First-principles data

Q: What does LAK on r2SCAN geometries give for an O atom (of a hydroxyl; neighbours Ga at 2.12 Å (which has 5 O), In at 2.23 Å (6 O), In at 2.27 Å (5 O); H at 0.964 Å; 0.96 Å from the defect) at interstitial H (charge +1; as a hydroxyl; nearest metals In at 2.6 Å, Ga at 2.6 Å, In at 3.0 Å, Ga at 3.0 Å and Zn at 3.5 Å) in low-density non-crystalline InGaZnO4 (mass density 5.53 g/cm³) (remark: such values missed their lab check; a learned potential made the glass; includes a lasting rearrangement of the glass)?
A: The ¹⁷O quadrupole coupling constant (C_Q) is -7.11 MHz and the asymmetry parameter η of the electric field gradient tensor is 0.30.